With ωB97X-D3(BJ), we obtain for the gas-phase abstraction Sc(Me-amd)3 + CH3 → Sc(CH3NC(CH2)NCH3)(Me-amd)2 + CH4 (Me-amd: N,N'-dimethylacetamidinate) a Hirshfeld charge on the Sc in the first product of 0.52 e, a C-H distance (new bond in the second product) of 1.10 Å, a C-H Mayer bond order (new bond in the second product) of 1.00 and a Hirshfeld charge on the C in the second product of -0.17 e.